| compound | system | theory | remark | result |
|---|---|---|---|---|
| GaP (gallium phosphide) | N(P)-H(i) associate, charge -1, atom: P with 4 Ga at 2.33 to 2.41 Å, 2.8 Å from the defect | PBEsol ΔSCF on r2SCAN geometries | such values missed their lab check, which had only other elements; one k-point can split like atoms by about 0.3 eV | P 2p core-level shift relative to the perfect crystal -0.44 eV |
| InP (indium phosphide) | Si(In)-V(P) associate, charge 0, atom: P with 1 Si at 2.34 Å and 3 In at 2.57 to 2.59 Å, 2.3 Å from the defect | r2SCAN ΔSCF | such values missed their lab check, which had only other elements; one k-point can split like atoms by about 0.3 eV | P 2p core-level shift relative to the perfect crystal 0.18 eV; initial-state contribution to the P 2p core-level shift relative to the perfect crystal 0.20 eV; ΔEB(P 2p) due to final-state effects (vs. the pristine host) -0.02 eV |